Calculated properties

## amorphous SiO$_2$ dried to 1.4 free OH per nm², with strained Si atoms exposed, tricarbonyl(trimethylenemethane)ruthenium adsorbed, slab cell with a surface area of 1.45 nm²
transition-state theory on ωB97M-V//r²SCAN+rVV10 results
remark: not checked against measurements; one patch of a glass that a learned potential made; the slab has a lower form
Arrhenius activation energy of molecular desorption (250 °C): 0.63 eV
log10 of the rate constant of molecular desorption in s⁻¹ (150 °C): 10.1
log10 of the rate constant of molecular desorption in s⁻¹ (250 °C): 11.5
log10 of the rate constant of molecular desorption in s⁻¹ (350 °C): 12.5
log10 of the rate constant of molecular desorption in s⁻¹ (450 °C): 13.2

## clean molybdenum (110) surface, bis(acetylacetonato)dioxomolybdenum adsorbed on a full inhibitor layer of aniline (bound by aniline → C6H6N* + ½ H2; 2.6 per nm²), less one molecule per cell,, slab cell with a surface area of 1.54 nm²
transition-state theory on rev-vdW-DF2//r²SCAN+rVV10 results
remark: not checked against measurements; with estimated vibrations
Arrhenius activation energy of molecular desorption (250 °C): 4.96 eV
log10 of the rate constant of molecular desorption in s⁻¹ (150 °C): -36.9
log10 of the rate constant of molecular desorption in s⁻¹ (250 °C): -25.5
log10 of the rate constant of molecular desorption in s⁻¹ (350 °C): -17.9

## clean tungsten (110) surface, MoF6 adsorbed, slab cell with a surface area of 1.13 nm²
transition-state theory on r²SCAN+rVV10 results
Arrhenius activation energy of molecular desorption (250 °C): 3.40 eV
log10 of the prefactor of molecular desorption in s⁻¹ (250 °C): 16.4
log10 of the rate constant of molecular desorption in s⁻¹ (150 °C): -24.1
log10 of the rate constant of molecular desorption in s⁻¹ (250 °C): -16.4
log10 of the rate constant of molecular desorption in s⁻¹ (350 °C): -11.1
log10 of the rate constant of molecular desorption in s⁻¹ (450 °C): -7.4

## a-Si$_3$N$_4$ surface bearing 4.3 NH$_2$ groups and 4.3 NH groups per nm², tricarbonyl(trimethylenemethane)ruthenium adsorbed on a full inhibitor layer of butylamine (bound by BuNH2 → C4H11N*; 1.7 per nm²), less one molecule per cell,, slab cell with a surface area of 1.16 nm²
transition-state theory on r²SCAN+rVV10 results
remark: not checked against measurements; one patch of a glass that a learned potential made; the slab has a lower form; with estimated vibrations
Arrhenius activation energy of molecular desorption (250 °C): 0.62 eV
log10 of the prefactor of molecular desorption in s⁻¹ (250 °C): 17.6
log10 of the rate constant of molecular desorption in s⁻¹ (150 °C): 10.1
log10 of the rate constant of molecular desorption in s⁻¹ (250 °C): 11.6
log10 of the rate constant of molecular desorption in s⁻¹ (350 °C): 12.5

## amorphous HfO2 with 6.7 OH per nm², methoxo(methyl)bis(methylcyclopentadienyl)hafnium adsorbed on a full inhibitor layer of acetic acid (bound by AcOH + OH* → C2H3O2* + H2O; 6.7 per nm²), 1.19 nm² cell
transition-state theory on ωB97M-V//r²SCAN+rVV10 results
remark: not checked against measurements; one patch of a glass that a learned potential made; with estimated vibrations
Arrhenius activation energy of molecular desorption (250 °C): 0.91 eV
log10 of the rate constant of molecular desorption in s⁻¹ (150 °C): 7.9
log10 of the rate constant of molecular desorption in s⁻¹ (250 °C): 10.0
log10 of the rate constant of molecular desorption in s⁻¹ (350 °C): 11.4

## amorphous Al$_2$O$_3$ surface bearing 7.2 OH groups per nm², tricarbonyl(cycloheptatriene)molybdenum adsorbed on a full inhibitor layer of (dimethylamino)trimethylsilane (bound by SiMe3(NMe2) + H* → SiC3H9* + C2H7N; 2.7 per nm²), less one molecule per cell,, slab cell with a surface area of 1.11 nm²
transition-state theory on optB88-vdW//r²SCAN+rVV10 results
remark: not checked against measurements; one patch of a glass that a learned potential made; the slab has a lower form; with estimated vibrations
Arrhenius activation energy of molecular desorption (250 °C): 1.15 eV
log10 of the rate constant of molecular desorption in s⁻¹ (150 °C): 6.2
log10 of the rate constant of molecular desorption in s⁻¹ (250 °C): 8.8
log10 of the rate constant of molecular desorption in s⁻¹ (350 °C): 10.6

## clean ruthenium (0001) surface, MoO2Cl2 adsorbed on a full inhibitor layer of butanethiol (bound by BuSH → C4H9S* + ½ H2; 5.7 per nm²), less one molecule per cell,, slab cell with a surface area of 1.57 nm²
transition-state theory on r²SCAN+rVV10 results
remark: not checked against measurements; it binds more strongly between the inhibitors; the adsorbed precursor is ionized, so this holds only at about one per cell; with estimated vibrations
Arrhenius activation energy of molecular desorption (400 °C): 0.84 eV
log10 of the prefactor of molecular desorption in s⁻¹ (400 °C): 16.4
log10 of the rate constant of molecular desorption in s⁻¹ (250 °C): 8.3
log10 of the rate constant of molecular desorption in s⁻¹ (400 °C): 10.1
log10 of the rate constant of molecular desorption in s⁻¹ (550 °C): 11.3

## bare TiN(100), bis(ethylcyclopentadienyl)ruthenium adsorbed on a full inhibitor layer of dichlorodimethylsilane (bound by SiMe2Cl2 → SiC2H6Cl* + Cl*; 1.7 per nm²), 1.78 nm² cell
transition-state theory on optB88-vdW//r²SCAN+rVV10 results
remark: not checked against measurements; with estimated vibrations
Arrhenius activation energy of molecular desorption (250 °C): 1.05 eV
log10 of the rate constant of molecular desorption in s⁻¹ (150 °C): 5.7
log10 of the rate constant of molecular desorption in s⁻¹ (250 °C): 8.1
log10 of the rate constant of molecular desorption in s⁻¹ (350 °C): 9.8

## bare Cu(111), tetrakis(dimethylamido)hafnium adsorbed on a full inhibitor layer of pivalic acid (bound by tBuCOOH → C5H9O2* + ½ H2; 3.4 per nm²), less one molecule per cell,, 1.48 nm² cell
transition-state theory on optB88-vdW//r²SCAN+rVV10 results
remark: not checked against measurements; the inhibitors move aside, over an unknown barrier; with estimated vibrations
Arrhenius activation energy of molecular desorption (250 °C): 1.21 eV
log10 of the rate constant of molecular desorption in s⁻¹ (150 °C): 7.9
log10 of the rate constant of molecular desorption in s⁻¹ (250 °C): 10.6
log10 of the rate constant of molecular desorption in s⁻¹ (350 °C): 12.5

## amorphous Ta$_2$O$_5$ surface bearing 4.7 OH groups per nm², tris(acetylacetonato)ruthenium adsorbed, slab cell with a surface area of 1.27 nm²
transition-state theory on HSE06-D3(BJ)//r²SCAN+rVV10 results
remark: not checked against measurements; crowded by its periodic images; one patch of a glass that a learned potential made; the slab has a lower form
Arrhenius activation energy of molecular desorption (250 °C): 2.01 eV
log10 of the rate constant of molecular desorption in s⁻¹ (150 °C): -2.2
log10 of the rate constant of molecular desorption in s⁻¹ (250 °C): 2.4
log10 of the rate constant of molecular desorption in s⁻¹ (350 °C): 5.4
log10 of the rate constant of molecular desorption in s⁻¹ (450 °C): 7.7

## clean platinum (111) surface, HfCl4 adsorbed on a full inhibitor layer of acetic acid (bound by AcOH → C2H3O2* + ½ H2; 7.2 per nm²), less one molecule per cell,, slab cell with a surface area of 1.67 nm²
transition-state theory on r²SCAN+rVV10 results
remark: not checked against measurements; with estimated vibrations
Arrhenius activation energy of molecular desorption (250 °C): 1.14 eV
log10 of the prefactor of molecular desorption in s⁻¹ (250 °C): 17.2
log10 of the rate constant of molecular desorption in s⁻¹ (150 °C): 3.6
log10 of the rate constant of molecular desorption in s⁻¹ (250 °C): 6.2
log10 of the rate constant of molecular desorption in s⁻¹ (350 °C): 8.0

## wurtzite CoO(0001) with 5.7 bridging OH per nm² (a model of cobalt's native oxide), MoO2Cl2 adsorbed on a full inhibitor layer of acetic acid (bound by AcOH + OH* → C2H3O2* + H2O; 5.7 per nm²), less one molecule per cell,, 1.40 nm² cell
transition-state theory on r²SCAN+rVV10 results
remark: not checked against measurements; with estimated vibrations
Arrhenius activation energy of molecular desorption (400 °C): 1.85 eV
log10 of the prefactor of molecular desorption in s⁻¹ (400 °C): 17.3
log10 of the rate constant of molecular desorption in s⁻¹ (250 °C): -0.6
log10 of the rate constant of molecular desorption in s⁻¹ (400 °C): 3.4
log10 of the rate constant of molecular desorption in s⁻¹ (550 °C): 5.9